- 4H-silicon carbide, Sc incorporated on the Si sublattice, Si(k) site, total magnetization 1 μ_B (q = 0) and 0 μ_B (q = -1): HISS (remark: from an extrapolated curve; such barriers missed their lab check, and real ones can be far lower) classical hole trapping barrier from configuration-coordinate potential energy curves, defect charge -1 before capture 0.03 eV
- β-silicon nitride, interstitial Fe, M_tot = 3 μ_B at q = +1, M_tot = 2 μ_B at q = 0: DD-r2SCAN (remark: such barriers missed their lab check, and real ones can be far lower) height of the crossing point above the initial-state minimum in the configuration coordinate diagram, electron capture at q = +1 0.43 eV, Marcus electron-capture barrier, q = +1 0.36 eV
- beta-gallium oxide [C2/m], Hg incorporated on the Ga sublattice, on Ga bonded to 6 O at 2.00 Å on average, magnetization 2 μB per cell at charge +1 and 1 μB per cell at charge 0: DFT-r2SCAN (remark: from an extrapolated curve; such barriers missed their lab check, and real ones can be far lower) height of the crossing point above the initial-state minimum in the configuration coordinate diagram, electron capture at q = +1 1.14 eV, Marcus electron-capture barrier, q = +1 1.17 eV
- IGZO [P2/m], interstitial F adjacent to interstitial H, cation-ordered cell, M = 2 μB at charge +2, M = 1 μB at charge +1: DFT-HSE06 (remark: the same atoms are lower as another defect; from an extrapolated curve; such barriers missed their lab check, and real ones can be far lower) height of the crossing point above the initial-state minimum in the configuration coordinate diagram, electron capture at q = +2 0.70 eV, Marcus electron-capture barrier, q = +2 0.77 eV, classical hole trapping barrier from configuration-coordinate potential energy curves, defect charge +1 before capture 0.25 eV, Marcus barrier for valence-band hole capture by the +1 charge state 0.25 eV
- diamond-cubic germanium [Fd-3m], substitutional Ir, M_tot = 1 μ_B at q = 0, M_tot = 0 μ_B at q = -1: DFT-HSE06 (remark: the spin is unsure; from an extrapolated curve; such barriers missed their lab check, and real ones can be far lower) classical hole trapping barrier from configuration-coordinate potential energy curves, defect charge -1 before capture 0.16 eV
- c-silicon, Al-vacancy complex, M_tot = 2 μ_B at q = -1, M_tot = 1 μ_B at q = -2: DFT-r2SCAN (remark: the spin is unsure; it has rearranged away from the named sites; such barriers missed their lab check, and real ones can be far lower) height of the crossing point above the initial-state minimum in the configuration coordinate diagram, electron capture at q = -1 0.03 eV, Marcus electron-capture barrier, q = -1 0.02 eV
- Si2N2O [Cmc21], vacancy of O, net spin 0 μB at charge +2 and 1 μB at charge +1: HISS (remark: one charge is never the lowest (negative U); from an extrapolated curve; such barriers missed their lab check, and real ones can be far lower) height of the crossing point above the initial-state minimum in the configuration coordinate diagram, electron capture at q = +2 0.91 eV
- hexagonal gallium nitride, Sc incorporated on the Ga sublattice adjacent to interstitial H, M_tot = 1 μ_B at q = 0, M_tot = 0 μ_B at q = -1: DFT-r2SCAN (remark: one charge is never the lowest (negative U); the pair isn't bound at some charges; from an extrapolated curve; such barriers missed their lab check, and real ones can be far lower) classical hole trapping barrier from configuration-coordinate potential energy curves, defect charge -1 before capture 0.12 eV
- baddeleyite-type hafnium oxide, F incorporated on the O sublattice adjacent to the O vacancy, on O bonded to 4 Hf at 2.20 Å on average and O bonded to 3 Hf at 2.08 Å on average, magnetization 1 μB per cell at charge +2 and 0 μB per cell at charge +1, not the lowest-energy form at charge +2: DFT-HSE06 (remark: the pair isn't bound at some charges; the host also self-traps holes; such barriers missed their lab check, and real ones can be far lower) classical hole trapping barrier from configuration-coordinate potential energy curves, defect charge +1 before capture 1.60 eV, Marcus barrier for valence-band hole capture by the +1 charge state 1.45 eV
- baddeleyite (zirconia), Rh incorporated on the Zr sublattice, M_tot = 1 μ_B at q = 0, M_tot = 0 μ_B at q = -1: HISS (remark: the host also self-traps holes; from an extrapolated curve; such barriers missed their lab check, and real ones can be far lower) classical hole trapping barrier from configuration-coordinate potential energy curves, defect charge -1 before capture 0.57 eV
- zinc-blende AlAs [F-43m], Co on Al's site, net spin 2 μB at charge 0 and 3 μB at charge -1: HISS (remark: from an extrapolated curve; such barriers missed their lab check, and real ones can be far lower) classical hole trapping barrier from configuration-coordinate potential energy curves, defect charge -1 before capture 0.04 eV, Marcus barrier for valence-band hole capture by the -1 charge state 0.02 eV
- α-quartz SiO2 [P3221], Re on Si's site, net spin 1 μB at charge 0 and 2 μB at charge -1, in a metastable form at charge -1: HISS (remark: from an extrapolated curve; such barriers missed their lab check, and real ones can be far lower) height of the crossing point above the initial-state minimum in the configuration coordinate diagram, electron capture at q = 0 0.14 eV
- wurtzite aluminum nitride [P63mc], interstitial H, total magnetic moment 0 μB for q = +1 and 1 μB for q = 0, metastable configuration at q = 0: DD-r2SCAN (remark: one charge is never the lowest (negative U); such barriers missed their lab check, and real ones can be far lower) classical hole trapping barrier from configuration-coordinate potential energy curves, defect charge 0 before capture 2.37 eV
- sapphire (alumina), Sb incorporated on the Al sublattice, M_tot = 0 μ_B at q = 0, M_tot = 1 μ_B at q = -1: DFT-r2SCAN (remark: from an extrapolated curve; such barriers missed their lab check, and real ones can be far lower) height of the crossing point above the initial-state minimum in the configuration coordinate diagram, electron capture at q = 0 0.08 eV, Marcus electron-capture barrier, q = 0 0.06 eV
- hexagonal lanthanum oxide [P-3m1], La vacancy, total magnetic moment 1 μB for q = 0 and 0 μB for q = -1, metastable configuration at q = -1: DFT-HSE06 (remark: the same atoms are lower as another defect; such barriers missed their lab check, and real ones can be far lower) height of the crossing point above the initial-state minimum in the configuration coordinate diagram, electron capture at q = 0 1.15 eV